Computed values

r2SCAN predicts that NaSrCd2F8 in Pmmm has a magnetic moment of 0.08 μB/atom. r2SCAN+U shifted to the HSE06 gap predicts that BaYCo4O7 in Cc has a refractive index at long wavelengths of 2.06, an electronic permittivity of 4.24, a refractive index at 589 nm of 2.17, a birefringence at long wavelengths of 0.042, a birefringence at 589 nm of 0.171 and an onset of direct absorption at 1 per μm of 1.92 eV. HSE06 predicts that ZrNbTe₄ in #10 has a calculated band gap of 0.00 eV. r2SCAN gives Ti4RuS8 in C2/m a formation energy of -1.42 eV/atom. r2SCAN predicts that YCu₈In₃ in #160 has an interband ε2 (3 eV) of 15 and an interband ε2 (5 eV) of 6.6. r2SCAN predicts that Sr₂CaPd₈Pt in #166 (remark: metallic, and in good metals electrons carry most of the heat) has a bulk over shear modulus of 2.80, a longitudinal sound speed of 4.25 km/s, a transverse sound speed of 2.09 km/s, a mean sound speed of 2.35 km/s, a Debye temperature of 262 K and a minimum lattice thermal conductivity of 0.66 W/(m K). r2SCAN gives Ca₂YPaSb₄ in #10 a r2SCAN gap without the coupling of 0.41 eV. r2SCAN predicts that Hf2Rh4Pt2B in I4/mmm has a mean Bader basin volume (Hf) of 12.2 Å³, a mean Bader basin volume (Rh) of 16.1 Å³, a mean Bader basin volume (Pt) of 18.4 Å³ and a mean Bader basin volume (B) of 5.3 Å³. r2SCAN predicts that NbRh₂Pd in #123 has an elastic constant (C11) of 372 GPa, an elastic constant (C12) of 189 GPa, an elastic constant (C13) of 197 GPa, an elastic constant (C33) of 376 GPa, an elastic constant (C44) of 152 GPa and an elastic constant (C66) of 146 GPa. r2SCAN predicts that NbFePt₃ in #15 has a magnetisation of 0.49 T and a spin polarisation at Fermi level of -24 %. r2SCAN gives Zr₆CrSb₂ in #189 a resistivity times mean free path along worst axis of 56.4 ×10⁻¹⁶ Ω m². r2SCAN gives KSrScSi₂O₇ in #14 an elastic constant (C46) of -5.3 GPa. r2SCAN predicts that La2Mg3SiP6 in Pnma has a formation energy of -1.03 eV/atom. r2SCAN gives Ti₃Zn₄Al₂ in #12 an elastic constant (C46) of 4.5 GPa. r2SCAN shifted to the HSE06 gap predicts that CdPaPuO₆ in #102 has a refractive index at long wavelengths of 2.13, an electronic permittivity of 4.53, a refractive index at 589 nm of 2.19, a birefringence at long wavelengths of 0.081, a birefringence at 589 nm of 0.082 and a Abbe number of 22. r2SCAN predicts that Sc₄InGeN₂ in #187 has a reflectance (450 nm) of 44 %, a reflectance (550 nm) of 51 %, a reflectance (633 nm) of 54 % and a reflectance (650 nm) of 54 %. r2SCAN predicts that Pd2SnSi in P21/m has a field gradient Vzz (Sn) of -6.64 ×10²¹ V/m², a field gradient's asymmetry (Sn) of 0.26, a field gradient Vzz (Si) of -2.20 ×10²¹ V/m² and a field gradient's asymmetry (Si) of 0.68. HSE06 predicts that CsK₃S₂ in #115 has a calculated least direct gap of 3.15 eV and a calculated band gap with spin-orbit coupling of 2.94 eV. r2SCAN predicts that HgTl in #221 has a states at Fermi level with spin-orbit coupling of 0.59 per eV per atom. r2SCAN predicts that Ba₂SnOF₆ in #9 has a hole mass (at 6° from c) of 4.0 m_e, a hole mass (at 6° from the normal to the bc plane) of 12 m_e and a hole mass (along b) of 14 m_e. r2SCAN predicts that CaYGa2 in P4/mmm has a states at the Fermi level per eV per atom of its element (Ca 3d) of 0.28, a states at the Fermi level per eV per atom of its element (Y 4d) of 0.78, a states at the Fermi level per eV per atom of its element (Ga 4s) of 0.036 and a states at the Fermi level per eV per atom of its element (Ga 4p) of 0.36. r2SCAN+rVV10 gives damaraite (Pb₃O₂(OH)Cl) an elastic constant (C11) of 95.9 GPa, an elastic constant (C12) of 16.0 GPa, an elastic constant (C13) of 17.0 GPa, an elastic constant (C22) of 44.8 GPa, an elastic constant (C23) of 24.0 GPa and an elastic constant (C33) of 54.3 GPa. HSE06 gives Na₃MnF₆ in #14 a sizes of the largest moments within atomic spheres (Mn) of 3.29 μB. r2SCAN shifted to the HSE06 gap gives Li₆Sn₂O₇ in #2 a refractive index at long wavelengths of 1.75, an electronic permittivity of 3.07, a refractive index at 589 nm of 1.78, a birefringence at long wavelengths of 0.032, a birefringence at 589 nm of 0.035 and a Abbe number of 42. r2SCAN+U gives Sr₃LaMn₂O₈ in #38 a nearest neighbours (Mn–O) of 1.92 Å, a nearest neighbours (La–O) of 2.40 Å and a nearest neighbours (Sr–O) of 2.45 Å. r2SCAN+rVV10 gives LiBa₂NpS₆ in #12 a volume of 24.3 Å³/atom. r2SCAN gives CaAg₂Sn₂ in #139 a mean interband ε2 from 800 to 2500 nm of 17. r2SCAN gives Li2SrGeS4 in I-42m a distance to the next valence band of 0.36 eV. r2SCAN gives CuAg4Ga4 in I4/mmm an absorption of a small sphere in water (400 to 700 nm) of 10 μm²/μm³ and an absorption of a small sphere in water (700 to 1350 nm) of 2.0 μm²/μm³. r2SCAN predicts that Cs₂U₂W₂O₁₃ in #2 has an electron mass (along [01−1]) of 1.2 m_e and an electron mass (at 4° from [011]) of 2.1 m_e. r2SCAN+U predicts that Ba₂NdMoO₆ in #2 has an electron effective mass of 0.95 m_e. r2SCAN predicts that YRuRhSi₂ in #119 has a mean interband ε2 from 800 to 2500 nm of 19.